## C$_9$H$_6$N$_2$O [P$\bar{1}$, #2]
r2SCAN+rVV10 results
formation energy: 0.0 eV per atom

## SrIn$_2$CrF$_8$ [P$\bar{1}$, #2]
r2SCAN+U results
formation energy: -3.0 eV per atom

## YPtIn$_6$ [P4/mmm, #123]
r2SCAN results
formation energy: -0.4 eV per atom

## Pd$_3$In$_2$Sb$_2$ [P2$_1$/c, #14]
r2SCAN results
formation energy: -0.4 eV per atom

## Mg$_3$Mn$_4$S$_8$ [C2/m, #12]
r2SCAN results
formation energy: -1.2 eV per atom

## Y$_4$Rh$_7$Sn$_6$ [Im$\bar{3}$m, #229]
r2SCAN results
formation energy: -0.9 eV per atom

## Y5InGa2 [I4/mcm]
r2SCAN results
formation energy: -0.6 eV per atom

## Ba$_2$TiSe$_4$ [Pnma, #62]
r2SCAN+rVV10 results
formation energy: -2.0 eV per atom

## ScAgAu [I4mm, #107]
r2SCAN results
formation energy: -0.6 eV per atom

## KNpI$_6$ [C2/m, #12]
r2SCAN+rVV10 results
formation energy: -1.0 eV per atom

## VNi2Pd6 [C2/m]
r2SCAN results
formation energy: -0.1 eV per atom

## Cs2InNpBr6 [Pmmn]
r2SCAN+U results
formation energy: -1.8 eV per atom

## NaY$_2$PaS$_6$ [R3, #146]
r2SCAN+rVV10 results
formation energy: -2.0 eV per atom

## SrFeF$_4$ [I4/mcm, #140]
r2SCAN+U results
formation energy: -3.3 eV per atom

## Tl3Bi(PO4)2 [P-3m1]
r2SCAN results
formation energy: -1.8 eV per atom

## K$_2$InCl$_5$·H$_2$O [Pnma, #62]
r2SCAN results
formation energy: -1.7 eV per atom